DFT results

Formula; Space group; System; Theory; Ionization potential [eV]; lab value
Fr2RbSb (0001) surface; P63/mmc; slab thickness = 6.0 Å; mBEEF; 2.06; -
Mn2NiO8; -; manganese-site technetium (Tc_Mn) in a sheet, 1 of 6 replaced; HSE12; 9.79; -
CsNaHgTe2; I-4m2; (100) surface, 11.9 Å film; r2SCAN; 4.30; -
Cu2O (100) surface; Cmcm; slab thickness = 3.7 Å; r2SCAN; 5.32; Cu2O (Pn-3m): ionisation energy 5.15 eV (photoemission threshold)